monoclinic FeMn3B2C2 [Pm] by r2SCAN → mean interatomic distance between boron and its 2 nearest neighbouring atoms 1.634 Å, mean interatomic distance between carbon and its 2 nearest neighbouring atoms 1.634 Å